formula  system  functional  remark  shortest bond length Co-Co [Å]  longest bond length Co-Co [Å]  bond length Co-Zn (to the adsorbate) [Å]
bare Co(0001)  surface Co atom (bonded to 9 Co, and to Zn of the adsorbate; level with the adsorbate-free surface's top heavy atom; one of 3 alike) beside the adsorbed product of the step ZnEt* → Zn* + Et* (earlier: ZnEt2 dissociates at its bond to Et), coverage 1.19 per nm²  r2SCAN+rVV10  the product may have lower forms  2.39  2.51  2.44